With DFT (PBE), we obtain for CoCuSi2 [#31] ((100) biaxial strain, ε = -1.5%) (remark: doubtful) an out-of-plane strain normal to (100) of 1.880 %. With DFT (PBE), we obtain for Au7Cu3 [#5] ((100) biaxial strain, ε = +3%) an out-of-plane strain normal to (100) of -4.242 %. Calculations on CNNb2 [#6] ((100) biaxial strain, ε = -1%) with r2SCAN meta-GGA yield an out-of-plane strain normal to (100) of 0.764 %. Calculations on GeN2OSi [#4] ((100) biaxial strain, ε = +2%) with DFT (PBE) yield an out-of-plane strain normal to (100) of -1.157 %. With DFT (PBE), we obtain for Ge2InSbTe5 [#8] ((100) biaxial strain, ε = +4.5%) (remark: doubtful) an out-of-plane strain normal to (100) of -0.422 %. With DFT (PBEsol), we obtain for BaPI [Cc] (-2.4% biaxial strain in the (100) plane) an out-of-plane strain normal to (100) of 2.977 %. With DFT (PBEsol), we obtain for BaCuO4Pb [#107] ((100) biaxial strain, ε = +0.75%) (remark: doubtful) an out-of-plane strain normal to (100) of -0.510 %. With DFT (PBEsol), we obtain for AlN2Sc [#33] ((100) biaxial strain, ε = -0.75%) an out-of-plane strain normal to (100) of 0.916 %. With DFT (PBE), we obtain for m-hafnia ((100) biaxial strain, ε = -3%) an out-of-plane strain normal to (100) of 2.142 %.